Relaxed structures from a DFT study of these cases:
- N on O's site with added H near the interface of amorphous Al2O3 on amorphous InGa3Zn2O8
- N on O's site near the interface of amorphous Al2O3 on amorphous InGa3Zn2O8

They can include metastable forms and reference structures, such as a clean host or a free molecule. Learned potentials proposed many of the starting structures, and made any amorphous part.

A periodic cell (Al52Ga30In10NO157Zn20, charge +5), relaxed in HSE06:
270
Lattice="11 0 0 0 11 0 0 0 25.3497" pbc="T T T"
O 0.978 10.352 0.049
In 2.321 3.534 0.127
Ga 8.55 4.036 0.094
Ga 5.241 5.06 0.279
O 7.638 9.061 0.829
Zn 3.825 0.997 0.917
O 9.062 5.638 0.873
O 6.216 6.605 0.985
Ga 3.081 7.245 0.991
Ga 9.44 9.11 1.003
Zn 8.201 1.162 1.217
O 5.771 3.221 1.222
O 3.631 5.501 1.214
O 1.371 7.842 1.177
In 0.031 6.202 1.299
O 8.982 2.957 1.551
Zn 10.98 2.713 1.745
Zn 1.282 10.399 1.909
O 9.39 10.73 1.931
O 3.003 2.788 1.974
O 4.188 8.112 2.23
O 9.833 7.822 2.31
Zn 8.265 6.589 2.426
O 3.154 10.892 2.407
O 6.815 0.8 2.519
O 0.356 4.5 2.462
O 0.744 1.156 2.675
Ga 5.573 6.982 2.696
Ga 5.927 2.392 2.894
Zn 3.721 4.421 3.006
In 7.271 9.915 3.23
Zn 8.812 3.716 3.32
O 7.012 7.879 3.373
Ga 3.905 9.532 3.369
Ga 10.216 0.374 3.532
Ga 2.467 1.656 3.51
O 5.391 5.357 3.485
O 0.451 9.815 3.71
O 1.015 6.797 3.911
Ga 10.753 8.094 3.876
O 4.439 2.043 3.968
O 8.507 5.467 4.017
Ga 0.967 4.861 4.134
O 9.619 2.056 4.16
O 7.049 3.092 4.233
O 5.392 10.021 4.347
O 1.498 2.903 4.534
O 2.823 5.099 4.725
O 8.715 10.743 4.677
O 3.303 8.628 4.913
In 6.703 5.285 5.105
O 2.768 0.475 5.159
Ga 7.926 1.626 5.158
Zn 1.759 9.797 5.21
Zn 2.417 6.934 5.348
O 9.722 7.986 5.339
Ga 4.666 0.903 5.477
O 10.976 4.77 5.686
Zn 9.587 6.084 5.717
Zn 10.559 2.876 5.786
Ga 5.205 8.791 5.845
O 5.567 6.99 6.011
O 6.451 0.868 6.066
In 2.578 3.574 6.157
In 9.158 9.644 6.497
O 8.786 2.457 6.56
O 7.08 9.115 6.681
O 3.952 2.175 6.794
O 8.024 5.636 6.849
O 0.624 10.087 6.758
O 5.363 4.332 6.854
Zn 1.807 0.669 7.06
O 4.684 10.095 7.124
O 1.04 2.483 7.213
O 1.716 7.3 7.162
Zn 7.017 7.266 7.331
O 3.56 5.017 7.702
Ga 6.519 10.611 7.694
N 4.802 4.788 7.812
Ga 0.657 8.594 7.903
O 9.845 8.316 8.006
O 8.451 10.949 8.165
In 7.977 2.12 8.359
Ga 4.298 1.717 8.503
O 3.017 0.376 8.711
O 6.047 1.256 8.7
Zn 8.58 5.152 8.685
Zn 2.735 6.738 8.652
Ga 0.259 2.643 8.889
O 4.178 7.921 8.996
Ga 4.015 9.75 9.021
O 9.611 3.399 9.138
O 0.007 0.851 9.219
O 7.416 7.179 9.242
O 7.184 3.856 9.529
Ga 9.129 7.839 9.61
O 1.106 9.018 9.639
O 5.858 9.895 9.596
O 4.215 3.023 9.818
O 1.424 3.756 9.806
Ga 5.506 4.353 9.828
O 9.788 6.155 9.944
Ga 9.527 0.01 9.963
Zn 1.533 10.94 10.092
In 5.793 7.864 10.333
O 8.192 1.25 10.498
O 1.994 6.491 10.488
Zn 6.346 0.492 10.618
O 5.001 5.823 10.696
O 9.164 9.327 10.679
Ga 2.707 3.047 10.935
In 0.272 5.172 10.921
O 3.205 9.74 10.899
In 8.709 3.14 11.175
Ga 1.934 8.362 11.253
O 2.222 1.383 11.417
Ga 3.418 5.97 11.609
O 10.728 10.997 11.747
O 10.603 3.343 11.898
O 5.288 1.015 12.109
O 3.149 4.271 12.223
Zn 3.647 0.027 12.319
O 8.143 4.758 12.28
O 6.241 7.826 12.301
Ga 9.979 9.414 12.483
Zn 7.771 6.576 12.617
O 3.162 7.484 12.584
O 0.53 8.241 12.564
Ga 0.948 0.947 12.748
O 0.46 5.43 13.004
O 8.632 8.29 13.188
Ga 6.286 1.601 13.546
O 2.118 10.757 13.534
O 8.168 1.997 13.632
O 6.142 3.499 13.573
Al 10.93 3.832 13.622
Zn 4.416 4.255 13.726
Ga 6.907 8.881 13.666
Al 0.683 6.936 13.819
Al 7.833 4.046 13.89
O 0.812 2.298 13.95
O 6.6 10.62 14.093
Al 3.564 7.433 14.329
O 9.887 10.373 14.261
O 4.677 6.077 14.427
O 9.467 3.93 14.622
O 7.619 5.767 14.699
Ga 9.244 1.033 14.861
O 2.091 6.554 14.864
O 10.446 7.298 14.987
O 3.506 9.09 14.991
O 6.284 7.972 15.178
O 5.554 1.627 15.345
Al 2.223 10.384 15.261
O 3.411 3.729 15.373
Al 10.157 9.053 15.447
O 0.73 4.119 15.647
Al 6.001 6.186 15.588
Al 8.925 6.627 15.702
Al 6.395 0.156 15.775
Al 1.209 2.331 15.763
Al 2.257 5.028 15.78
O 2.345 1.019 15.968
O 0.736 9.642 16.017
O 10.443 1.887 16.135
O 8.087 0.433 16.211
Al 4.823 3.024 16.223
O 8.69 8.393 16.186
Al 9.901 3.678 16.409
O 5.909 4.456 16.441
Al 4.198 9.102 16.644
O 5.77 9.866 16.741
Al 7.009 8.476 16.767
O 9.217 5.315 16.878
O 8.199 3.035 17.038
O 4.205 7.414 16.977
O 7.034 6.583 17.151
Al 7.476 4.648 17.317
O 2.965 10.131 17.334
O 2.384 5.344 17.497
Al 8.164 1.413 17.684
O 4.368 2.179 17.684
O 1.619 2.6 17.733
Al 2.811 1.059 17.824
Al 1.169 9.618 17.775
Al 2.972 6.919 18.102
O 1.521 7.923 18.192
O 10.523 3.631 18.304
O 6.656 0.786 18.388
Al 1.355 4.32 18.546
O 7.202 8.714 18.509
O 10.473 9.249 18.497
O 1.15 0.263 18.584
Al 0.121 1.871 18.598
O 9.53 0.977 18.713
Al 7.505 6.983 18.921
O 7.708 4.842 19.077
O 9.243 6.88 19.134
Al 10.938 7.58 19.109
Al 5.208 1.685 19.189
Al 9.623 5.083 19.162
O 0.404 5.727 19.307
Al 6.566 10.191 19.368
O 3.57 0.894 19.581
Al 9.634 10.379 19.552
O 3.682 6.808 19.692
O 4.984 9.384 19.741
O 2.361 4.165 20.047
O 6.187 6.535 20.012
O 6.027 3.014 20.172
O 0.806 1.961 20.313
O 8.079 10.19 20.366
Al 1.286 0.231 20.476
Al 6.33 4.809 20.455
Al 5.09 7.837 20.645
O 5.79 0.548 20.656
Al 4.089 10.563 20.74
Al 3.183 5.567 20.798
O 0.325 7.771 20.805
O 2.384 9.877 20.797
O 9.805 4.723 20.91
O 10.7 10.593 20.91
Al 1.684 3.088 21.287
Al 0.257 5.959 21.322
Al 6.577 1.89 21.492
O 4.647 4.847 21.521
Al 1.928 8.21 21.62
O 1.982 6.325 21.789
O 6.384 8.406 21.808
Al 7.695 9.481 21.949
O 8.288 2.188 21.982
O 7.317 4.871 21.982
O 3.807 8.064 21.952
Al 8.831 3.912 22.095
O 3.116 2.503 22.183
O 0.832 4.07 22.386
O 9.261 9.024 22.614
Al 10.761 10.124 22.596
O 4.231 10.856 22.635
O 1.306 0.561 22.712
Al 4.413 3.573 22.714
O 5.77 2.475 22.948
O 10.474 6.274 22.98
O 7.215 10.902 23.022
Al 2.967 0.977 23.093
O 1.015 8.905 23.064
Al 8.499 1.123 23.442
Al 6.842 5.765 23.416
Al 9.516 7.584 23.58
Al 4.388 7.88 23.573
Al 0.046 4.749 23.743
O 10.048 0.379 23.75
O 9.428 3.993 23.778
Al 5.597 10.666 23.809
O 5.276 6.383 23.937
O 7.85 7.096 24.017
O 5.53 8.996 24.414
Al 0.731 0.909 24.48
O 4.22 3.815 24.472
O 6.835 4.414 24.653
O 2.988 8.007 24.656
O 2.63 1.375 24.755
O 7.783 1.934 24.823
Al 6.04 2.534 24.823
Al 1.219 8.666 24.823
O 10.351 8.222 25.009
O 5.331 0.871 25.067
O 1.056 5.174 25.093
O 0.42 2.493 25.214
Al 6.743 7.926 25.206

A periodic cell (Al52Ga30In10NO157Zn20, charge +3), relaxed in HSE06:
270
Lattice="11 0 0 0 11 0 0 0 25.3497" pbc="T T T"
In 2.361 3.574 0.131
Ga 8.574 4.087 0.142
Ga 5.26 5.078 0.338
Zn 3.861 0.95 0.839
O 7.657 9.117 0.835
O 9.122 5.669 0.921
O 6.163 6.651 1.025
Ga 9.463 9.12 1.041
Ga 3.123 7.297 1.074
Zn 8.226 1.17 1.203
O 5.804 3.242 1.189
O 3.594 5.494 1.186
O 1.383 7.866 1.184
In 0.106 6.193 1.445
O 8.998 2.966 1.568
Zn 10.993 2.691 1.69
Zn 1.333 10.424 1.873
O 9.454 10.774 1.903
O 3.031 2.776 1.95
O 3.253 10.58 1.966
O 9.85 7.843 2.342
O 6.762 0.786 2.406
O 4.154 8.025 2.426
O 0.387 4.421 2.517
Zn 8.296 6.573 2.505
O 0.803 1.176 2.649
Ga 5.593 6.965 2.843
Ga 5.974 2.42 2.858
Zn 3.736 4.441 2.99
In 7.215 9.926 3.163
O 7.069 7.905 3.339
Zn 8.901 3.684 3.394
O 5.47 5.237 3.388
Ga 3.818 9.645 3.408
Ga 10.262 0.352 3.531
Ga 2.456 1.778 3.489
O 0.468 9.841 3.735
O 0.992 6.762 3.83
Ga 10.792 8.114 3.909
O 4.508 2.217 3.977
O 8.387 5.405 4.049
O 9.715 2.001 4.208
O 7.146 2.967 4.203
Ga 0.99 4.816 4.205
O 5.394 10.043 4.334
O 3.001 0.269 4.531
O 8.669 10.703 4.643
O 1.62 2.909 4.689
O 2.841 5.138 4.654
O 3.242 8.676 4.955
Ga 7.975 1.539 5.174
In 6.562 5.031 5.182
Ga 4.712 0.879 5.331
Zn 2.449 6.951 5.309
O 9.725 7.945 5.336
Zn 1.797 9.955 5.295
O 10.844 4.757 5.619
Zn 9.439 6.046 5.689
O 5.451 7.01 5.711
Ga 5.105 8.796 5.818
Zn 10.636 2.852 5.858
O 6.445 0.829 6.066
In 2.946 3.642 6.182
In 8.941 9.5 6.445
O 8.808 2.394 6.572
O 3.717 1.794 6.691
O 5.308 4.124 6.656
O 6.931 9.001 6.758
O 0.657 10.127 6.788
O 7.927 5.615 6.873
O 1.646 7.31 7.101
O 4.586 10.044 7.163
O 1.031 2.552 7.292
Zn 6.593 7.021 7.329
Zn 1.465 0.689 7.512
N 4.984 5.022 7.685
O 3.538 5.066 7.652
Ga 6.402 10.555 7.702
Ga 0.636 8.59 7.886
O 9.815 8.385 8.01
O 8.359 10.92 8.093
In 7.823 2.184 8.291
Ga 4.204 1.647 8.423
Zn 2.759 6.629 8.497
O 5.964 1.219 8.669
Zn 8.479 5.19 8.693
O 2.931 0.346 8.858
Ga 0.182 2.714 8.917
O 9.538 3.451 9.119
O 4.066 7.907 9.058
Ga 3.917 9.729 9.073
O 10.957 0.862 9.201
O 7.331 7.191 9.2
O 7.106 3.835 9.524
Ga 5.362 4.383 9.457
Ga 9.033 7.863 9.565
O 1.095 9.017 9.622
O 5.78 9.877 9.635
O 4.134 2.971 9.711
Ga 9.383 10.993 9.735
O 1.361 3.745 9.886
O 9.685 6.193 9.994
In 5.716 7.815 10.337
Zn 1.403 10.903 10.277
O 8.142 1.249 10.429
O 1.946 6.462 10.43
Zn 6.285 0.508 10.592
O 4.992 5.754 10.623
O 9.166 9.376 10.633
Ga 2.72 3.017 10.907
In 0.215 5.194 10.898
O 3.163 9.705 10.978
In 8.591 3.18 11.094
Ga 1.923 8.293 11.199
O 2.242 1.386 11.493
Ga 3.402 5.911 11.491
O 10.879 10.957 11.784
O 10.486 3.331 11.853
O 5.293 1.02 12.134
O 3.147 4.247 12.205
Zn 3.655 0.015 12.335
O 8.128 4.76 12.313
O 6.238 7.816 12.302
Ga 10.008 9.423 12.43
O 3.154 7.397 12.537
O 0.529 8.202 12.54
Zn 7.776 6.582 12.565
Ga 1.004 0.942 12.841
O 0.429 5.397 12.993
O 8.646 8.305 13.142
Al 10.846 3.803 13.528
Ga 6.285 1.61 13.563
O 2.185 10.79 13.638
O 8.162 2.006 13.678
O 6.136 3.506 13.653
Zn 4.407 4.283 13.691
Ga 6.923 8.879 13.652
Al 0.681 6.905 13.793
Al 7.834 4.05 13.918
O 0.797 2.349 13.972
O 6.618 10.614 14.106
Al 3.552 7.402 14.267
O 9.901 10.38 14.255
O 4.686 6.083 14.457
O 9.482 3.946 14.642
O 7.633 5.766 14.734
O 2.087 6.532 14.85
Ga 9.254 1.03 14.87
O 10.458 7.298 14.972
O 3.513 9.033 14.994
O 6.319 7.979 15.185
Al 2.263 10.383 15.348
O 5.556 1.615 15.368
O 3.419 3.742 15.376
Al 10.183 9.057 15.43
Al 6.015 6.197 15.606
Al 8.946 6.628 15.707
Al 6.414 0.156 15.783
Al 1.202 2.357 15.786
O 0.739 4.13 15.787
Al 2.267 5.034 15.806
O 2.333 1.05 16.019
O 0.738 9.652 16.053
O 8.107 0.428 16.227
O 10.444 1.89 16.152
Al 4.839 3.042 16.215
O 8.723 8.399 16.19
Al 9.934 3.697 16.428
O 5.923 4.472 16.474
Al 4.229 9.075 16.628
O 5.786 9.867 16.748
Al 7.041 8.488 16.768
O 9.242 5.331 16.902
O 4.265 7.413 17.041
O 8.219 3.05 17.052
O 7.061 6.6 17.168
Al 7.498 4.664 17.331
O 2.982 10.129 17.287
O 2.425 5.363 17.525
Al 8.2 1.425 17.686
O 4.386 2.212 17.691
O 1.637 2.613 17.799
Al 1.181 9.638 17.813
Al 2.819 1.096 17.858
Al 3.001 6.937 18.13
O 1.551 7.943 18.223
O 10.528 3.633 18.349
O 6.685 0.801 18.385
O 7.237 8.742 18.508
O 10.494 9.253 18.529
O 1.184 0.27 18.644
Al 1.365 4.338 18.552
O 9.553 0.981 18.736
Al 0.148 1.878 18.652
Al 7.528 7.011 18.926
O 7.735 4.858 19.094
Al 10.963 7.586 19.137
Al 5.242 1.708 19.18
Al 9.644 5.1 19.184
O 9.26 6.9 19.162
O 0.419 5.745 19.308
Al 6.593 10.212 19.373
O 3.621 0.904 19.576
Al 9.658 10.385 19.57
O 3.69 6.84 19.73
O 5.02 9.396 19.76
O 6.203 6.56 20.003
O 2.361 4.191 20.069
O 6.055 3.044 20.159
O 0.805 1.983 20.358
O 8.101 10.187 20.379
Al 6.356 4.839 20.459
Al 1.287 0.257 20.617
O 5.835 0.574 20.651
Al 5.107 7.847 20.668
Al 4.109 10.575 20.734
Al 3.195 5.583 20.814
O 0.346 7.774 20.836
O 2.408 9.881 20.794
O 9.829 4.756 20.939
O 10.698 10.578 20.952
Al 1.699 3.112 21.316
Al 0.276 5.97 21.378
Al 6.608 1.927 21.477
O 4.679 4.886 21.508
Al 1.963 8.227 21.635
O 2.008 6.339 21.82
O 6.407 8.393 21.822
O 8.319 2.218 21.971
O 7.335 4.911 21.995
O 3.831 8.087 21.984
Al 7.709 9.47 21.955
Al 8.846 3.947 22.122
O 3.176 2.564 22.163
O 0.851 4.096 22.422
O 1.402 0.631 22.616
O 9.252 8.962 22.623
Al 10.715 10.034 22.612
O 4.278 10.882 22.61
Al 4.459 3.63 22.72
O 5.818 2.534 22.926
O 10.495 6.276 23.033
O 7.26 10.901 23.013
Al 3.049 1.04 23.069
O 1.049 8.924 23.074
Al 8.536 1.139 23.423
Al 6.848 5.788 23.444
Al 4.398 7.884 23.611
O 10.096 0.389 23.678
Al 9.514 7.559 23.654
O 9.43 4.013 23.804
Al 0.059 4.737 23.804
Al 5.638 10.668 23.792
O 5.276 6.382 23.932
O 7.849 7.103 24.081
Al 0.78 0.933 24.416
O 5.558 9.009 24.419
O 4.258 3.84 24.47
O 2.651 1.426 24.708
O 6.872 4.446 24.674
O 3.018 8.027 24.703
O 7.82 1.939 24.802
Al 6.085 2.567 24.805
Al 1.246 8.689 24.848
O 5.362 0.913 24.991
O 10.363 8.284 25.013
O 0.437 2.519 25.15
O 1.049 5.181 25.155
Al 6.744 7.949 25.271
O 0.983 10.393 25.344

A periodic cell (Al52Ga30HIn10NO157Zn20, charge +6), relaxed in HSE06:
271
Lattice="11 0 0 0 11 0 0 0 25.3497" pbc="T T T"
Ga 8.499 3.997 0.047
In 2.591 3.552 0.169
Ga 5.324 5.032 0.251
Zn 3.795 0.731 0.752
O 9.056 5.54 0.948
O 7.614 9.009 0.875
Ga 3.123 7.09 1.012
Ga 9.433 9.07 0.999
Zn 8.151 1.093 1.098
O 5.889 3.261 1.086
O 3.68 5.333 1.129
O 6.237 6.532 1.082
In 0.034 6.159 1.235
O 1.408 7.733 1.16
Zn 0.042 2.71 1.42
O 9.059 2.84 1.429
O 3.074 2.346 1.757
Zn 1.262 10.436 1.823
O 9.371 10.719 1.88
O 3.165 10.412 1.997
O 6.69 0.735 2.342
O 9.886 7.812 2.313
O 0.66 1.217 2.539
O 0.223 4.438 2.509
O 4.137 7.742 2.454
Zn 8.402 6.499 2.567
Ga 5.967 2.393 2.682
Ga 5.729 6.909 2.838
In 7.21 9.848 3.046
Zn 9.223 3.673 3.167
Ga 2.301 1.838 3.328
Ga 3.83 9.382 3.281
O 7.199 7.809 3.41
Ga 10.181 0.394 3.474
O 0.434 9.919 3.713
O 4.582 2.605 3.924
O 7.26 2.987 3.909
Ga 10.796 8.173 3.854
Zn 4.136 4.457 4.02
O 0.981 6.808 3.96
Ga 0.99 4.909 4.115
O 8.857 5.333 4.111
O 5.686 5.555 4.106
O 5.395 9.781 4.147
O 9.718 2.006 4.352
O 1.615 3.083 4.467
O 8.572 10.774 4.541
O 2.962 0.586 4.581
Ga 7.865 1.567 5.036
O 2.761 5.275 5.017
O 3.155 8.795 4.966
Zn 1.784 10.176 5.207
Ga 4.479 1.364 5.332
In 7.267 4.645 5.268
O 9.812 8.061 5.368
H 5.239 6.63 5.486
Zn 2.281 7.123 5.457
O 6.214 0.977 5.802
O 0.112 4.777 5.827
Zn 9.744 6.195 5.812
Ga 5.011 9.015 5.81
Zn 10.27 3.028 5.932
O 5.159 7.208 6.271
O 8.272 2.938 6.374
In 2.162 3.749 6.372
In 8.992 9.676 6.375
O 6.921 9.166 6.602
O 0.619 10.143 6.745
O 3.67 2.309 6.763
O 5.22 4.453 6.781
O 8.058 5.786 6.897
O 4.571 10.245 7.141
O 0.718 2.509 7.301
O 1.519 7.304 7.253
Zn 6.923 7.342 7.276
Ga 6.407 10.826 7.424
O 8.268 0.281 7.591
Zn 1.263 0.667 7.619
N 4.716 4.831 7.805
O 3.47 5.046 7.806
Ga 0.543 8.676 7.938
O 9.712 8.564 8.034
In 7.907 2.24 8.317
Ga 4.176 1.769 8.425
O 5.948 1.35 8.581
Zn 2.65 6.816 8.684
O 2.919 0.442 8.771
Zn 8.449 5.289 8.822
O 4.081 8 9.009
Ga 3.99 9.828 9.004
Ga 0.131 2.763 9.075
O 9.482 3.477 9.122
O 7.351 7.258 9.222
O 0.011 0.913 9.325
O 7.104 3.898 9.591
Ga 9.039 7.982 9.621
O 5.789 9.949 9.608
O 1.024 9.09 9.683
O 4.13 3.046 9.782
Ga 5.409 4.379 9.812
O 1.378 3.835 9.859
O 9.753 6.307 9.935
In 5.711 7.935 10.333
Zn 1.6 10.941 10.27
Ga 9.673 0.132 10.355
O 8.189 1.256 10.374
Zn 6.304 0.53 10.543
O 1.92 6.524 10.518
O 4.939 5.877 10.649
O 9.138 9.417 10.765
O 3.161 9.773 10.949
Ga 2.68 3.085 10.967
In 0.161 5.263 10.961
In 8.545 3.1 11.319
Ga 1.895 8.373 11.285
O 2.225 1.428 11.487
Ga 3.376 5.987 11.598
O 10.514 3.351 11.83
O 10.787 10.998 11.875
O 5.308 1.083 12.07
O 3.188 4.295 12.234
O 8.19 4.881 12.277
O 6.167 7.883 12.3
Zn 3.731 0.023 12.374
Zn 7.702 6.669 12.595
O 3.151 7.504 12.563
O 0.497 8.207 12.604
Ga 9.966 9.367 12.6
Ga 1.046 0.941 12.867
O 0.386 5.406 13.034
O 8.554 8.322 13.211
O 8.246 1.758 13.362
Ga 6.348 1.596 13.521
O 6.252 3.515 13.522
Al 10.842 3.794 13.576
O 2.2 10.735 13.589
Zn 4.499 4.268 13.721
Ga 6.831 8.915 13.692
Al 7.803 4.292 13.916
Al 0.628 6.9 13.876
O 0.813 2.344 13.953
O 6.468 10.639 14.103
Al 3.54 7.405 14.292
O 9.949 10.323 14.297
O 4.692 6.094 14.428
O 9.384 3.833 14.588
O 7.581 5.874 14.724
Ga 9.237 0.997 14.788
O 2.079 6.515 14.842
O 10.406 7.291 15.038
O 3.516 9.023 15.001
O 6.258 8.028 15.223
O 5.593 1.705 15.317
O 3.437 3.719 15.31
Al 2.272 10.349 15.338
Al 10.202 9.046 15.535
O 0.709 4.102 15.717
Al 5.9 6.274 15.723
Al 6.352 0.206 15.795
Al 1.177 2.31 15.792
Al 2.266 4.987 15.756
Al 8.857 6.67 15.802
O 2.333 1.013 15.97
O 8.075 0.423 16.135
O 10.411 1.842 16.073
O 0.782 9.606 16.065
Al 4.819 3.053 16.229
O 8.7 8.457 16.22
Al 9.872 3.624 16.422
O 5.893 4.501 16.479
Al 4.25 9.044 16.625
O 9.19 5.262 16.845
Al 7.032 8.556 16.777
O 5.762 9.903 16.765
O 8.167 2.988 17.004
O 4.348 7.341 16.982
O 7.119 6.623 17.144
Al 7.488 4.609 17.326
O 3.013 10.106 17.28
O 2.548 5.263 17.459
Al 8.213 1.364 17.64
O 4.37 2.16 17.658
O 1.61 2.558 17.733
Al 2.817 1.029 17.83
Al 1.238 9.567 17.828
Al 3.063 6.846 18.096
O 1.657 7.895 18.214
O 6.696 0.763 18.34
O 10.459 3.499 18.302
Al 1.355 4.296 18.434
O 7.255 8.755 18.503
O 10.551 9.137 18.509
O 1.197 0.215 18.615
Al 0.125 1.802 18.637
O 9.553 0.848 18.673
O 0.352 5.698 18.839
Al 7.555 7.028 18.913
Al 5.242 1.651 19.139
O 7.767 4.779 19.071
Al 9.67 5.07 19.129
Al 0.016 7.454 19.098
O 9.253 6.871 19.187
Al 6.611 10.201 19.391
O 3.632 0.833 19.545
Al 9.657 10.257 19.531
O 3.698 6.78 19.721
O 5.07 9.322 19.785
O 6.206 6.507 19.917
O 2.268 4.204 20.023
O 6.047 3.004 20.093
O 0.788 1.903 20.326
Al 6.395 4.793 20.383
O 8.118 10.094 20.399
Al 1.285 0.171 20.585
O 5.866 0.524 20.596
Al 5.134 7.763 20.662
O 2.407 9.781 20.744
Al 4.099 10.489 20.694
Al 3.203 5.521 20.799
O 0.427 7.51 20.819
O 9.952 4.747 20.9
O 10.714 10.443 20.905
Al 1.688 3.052 21.242
Al 6.653 1.888 21.377
O 4.716 4.845 21.464
Al 2.001 8.123 21.612
Al 0.351 5.822 21.652
O 8.351 2.173 21.88
O 7.391 4.889 21.91
O 2.105 6.237 21.93
O 6.462 8.19 21.859
Al 8.9 3.916 22.042
O 3.863 8.043 21.97
Al 7.734 9.332 21.958
O 3.182 2.504 22.066
O 0.87 4.018 22.402
O 1.424 0.547 22.527
Al 4.493 3.535 22.604
O 9.29 8.823 22.613
Al 10.713 9.929 22.571
O 4.299 10.812 22.554
O 5.836 2.43 22.827
Al 3.07 0.98 22.983
O 7.293 10.794 22.986
O 1.055 8.828 23.051
O 10.54 6.082 23.226
Al 8.542 1.087 23.337
Al 6.864 5.798 23.329
O 10.106 0.323 23.607
Al 4.414 7.863 23.599
Al 9.559 7.43 23.662
Al 5.661 10.621 23.745
O 9.408 3.851 23.752
Al 0.126 4.281 23.936
O 5.334 6.394 23.995
O 7.883 7.033 24.095
Al 0.803 0.878 24.284
O 4.359 3.727 24.369
O 5.574 8.975 24.418
O 6.875 4.42 24.539
O 2.627 1.343 24.614
O 7.777 1.871 24.717
Al 6.036 2.515 24.691
O 3.043 7.972 24.708
Al 1.278 8.63 24.83
O 5.334 0.854 24.947
O 0.45 2.564 24.879
O 10.374 8.191 25.037
O 1.123 5.011 25.196
Al 6.728 7.841 25.241
O 0.962 10.348 25.3
